Computed values

Q: What does r2SCAN+rVV10 give for (1-ethyl-1,4-cyclohexadiene)(ethylbenzene)ruthenium adsorbed on a full inhibitor layer of acetylacetone (enol) (bound by Hacac → C5H7O2* + ½ H2; 2.5 per nm²) on bare Ru(0001) (1.57 nm² cell)?
A: The shortest distance from the molecule's H to an inhibitor's C is 2.45 Å, the vertical distance of the precursor's Ru above the undisturbed layer's highest heavy atom is 0.8 Å and the q$_{Bader}$ of the adsorbed molecule is 0.00 e.